| compound | space group | system | theory | density of states within about 0.2 eV of the Fermi level [states/eV per atom] |
|---|---|---|---|---|
| CuO | P42/mmc | (101) surface, 5.0 Å film | PBE | 0.714 |